First-principles data

Calculations on Ga3Zn3Hf2 in Pmmm, orthorhombic with r2SCAN yield a plasma frequency of 5.26 eV, a Fermi-surface rms average of vF of 8.70 ×10⁵ m/s, an electrical resistivity times electron MFP of 16.6 ×10⁻¹⁶ Ω m², a minimum plasma frequency of 5.04 eV, a ħω_p (max) of 5.43 eV and a ρ × λ (best axis) of 14.9 ×10⁻¹⁶ Ω m².